We ran RPBE//r2SCAN+rVV10 on the reaction Zr(py)2* + 4 F* → Zr vacancy + ZrF4(py)2(g) (py = pyridine) at a top Zr atom (originally bonded to 6 F) on ZrF$_4$ (β polymorph), (100) surface (1.54 nm² cell) (remark: not checked against measurements; a state may be metastable) and found that its E$_{des}$ of the etch product is -0.37 eV.
We ran optB86b-vdW on monolayer HfS$_2$ on monolayer ZrS$_2$ in antiparallel AbC AcB stacking (sites lettered from the bottom, anions in capitals, strained to a common lattice) (remark: not checked against measurements) and found that its theoretical band gap E$_g$ is 1.03 eV.
When a surface Ni atom (bonded to H and 5 Si, and to Si of the adsorbate; 0.2 Å above the adsorbate-free surface's top heavy atom) beside intact adsorbed trisilylamine on clean NiSi(010) surface (indexed in Pnma with b as the shortest axis) (coverage 0.89 per nm²) is calculated with r2SCAN ΔSCF on r2SCAN+rVV10 geometries (remark: its lab check passed, but had no case like this; the thin slab distorts; the surface is metastable, as it has a lower form; partly dissociated, with a bond stretched by over 18%; its calibration, in a metal, may not carry over; at best metastable, as a reacted form is lower), the BE(Ni 2p3/2) relative to the Fermi edge with single-line experimental calibration is 853.16 eV.
When the reaction O2* → 2 O* on Ru(0001) precovered with 11.8 O per nm² (1.02 nm² cell) is calculated with harmonic transition-state theory on rev-vdW-DF2 (remark: this method missed its lab check on clean surfaces' barriers), the base-10 logarithm of the forward reaction rate constant in s⁻¹ at 200 °C is 11.5, the base-10 logarithm of the forward reaction rate constant in s⁻¹ at 300 °C is 11.8, the base-10 logarithm of the forward reaction rate constant in s⁻¹ at 400 °C is 12.0 and the log10 k$_b$ (s⁻¹ per site, unit coverages) at 300 °C is -11.2.